Co4Ho5Si14 (space group P21/c, #14) / r²SCAN / states at the Fermi level 0.29 per eV per atom
Pd12Cu3Ag (space group P4/mmm) / r²SCAN / states at the Fermi level 1.13 per eV per atom
PuMgBe2H8 (space group P-3) / r²SCAN / states at the Fermi level 0.050 per eV per atom
Al3Hf2Rh (space group R-3m, #166) / r²SCAN / states at the Fermi level 0.63 per eV per atom
SnY2Zn (space group P21/m, #11) / r²SCAN / states at the Fermi level 0.67 per eV per atom
CuO8V3 (space group Cm, #8) / r²SCAN / states at the Fermi level 0.36 per eV per atom
CuPd6Zn2 (space group Fmmm, #69) / r²SCAN / states at the Fermi level 0.39 per eV per atom
TiNbNi2Si4 (space group P4mm) / r²SCAN / states at the Fermi level 0.41 per eV per atom
Ga6YZn6 (space group Immm, #71) / r²SCAN / states at the Fermi level 0.26 per eV per atom
La4GeSb (space group P21/m) / r²SCAN / states at the Fermi level 0.69 per eV per atom
ZrMn6Ga6 (space group Imm2) / r²SCAN / states at the Fermi level 0.40 per eV per atom
Cu3F12Rb2Sr (space group C2/m, #12) / r²SCAN / states at the Fermi level 0.21 per eV per atom
MnSi3V12 (space group Pmmm, #47) / r²SCAN / states at the Fermi level 0.86 per eV per atom
Y2ScNi (space group Pnma) / r²SCAN / states at the Fermi level 1.11 per eV per atom
C3Ga3Hf2Ti4 (space group C2/c, #15) / r²SCAN / states at the Fermi level 0.38 per eV per atom
Ag5SnZn (space group P4/mmm, #123) / r²SCAN / states at the Fermi level 0.33 per eV per atom
BiPd4 (space group Imma, #74) / r²SCAN / states at the Fermi level 0.82 per eV per atom
TiCoNiSi (space group F-43m) / r²SCAN / states at the Fermi level 0.40 per eV per atom
GeMg2Rh3 (space group P-3m1, #164) / r²SCAN / states at the Fermi level 0.22 per eV per atom
CuO4Pd2 (space group Fd-3m, #227) / r2SCAN+U / states at the Fermi level 0.47 per eV per atom
Au8GaAl2 (space group C2/m) / r²SCAN / states at the Fermi level 0.21 per eV per atom
Ba2GePt6Zn (space group C2/m, #12) / r²SCAN / states at the Fermi level 0.22 per eV per atom
As2Hg (space group C2/m, #12) / r2SCAN+rVV10 / states at the Fermi level 0.11 per eV per atom
AuCu5 (space group Cm, #8) / r²SCAN / states at the Fermi level 0.29 per eV per atom
AlCoCuTa (space group F-43m, #216) / r²SCAN / states at the Fermi level 0.054 per eV per atom
La2P4Pd3Pt (space group P-4m2, #115) / r²SCAN / states at the Fermi level 0.30 per eV per atom
Ga4Nb3Zr2 (space group P21/c, #14) / r²SCAN / states at the Fermi level 0.54 per eV per atom
CeLiSn2 (space group Cmcm, #63) / r²SCAN / states at the Fermi level 0.38 per eV per atom
Ca4Ag3Au (space group P4/mmm) / r²SCAN / states at the Fermi level 0.77 per eV per atom
CoEr3Si3 (space group C2/m, #12) / r²SCAN / states at the Fermi level 0.56 per eV per atom
La4OSbSn (space group Cmcm, #63) / r2SCAN+rVV10 / states at the Fermi level 0.57 per eV per atom
Al5Fe (space group I4/mcm, #140) / r²SCAN / states at the Fermi level 0.32 per eV per atom